DFT results

| Compound | Space group | Theory | Mixing enthalpy with respect to Fmm2 Ag₂ZnSiS₂Te₂ and Fmm2 Ag₂ZnSiS₂Se₂ [meV atom⁻¹] |
|---|---|---|---|
| Ag₂ZnSiS₂TeSe | No. 8 | r2SCAN+SOC | -2.520 |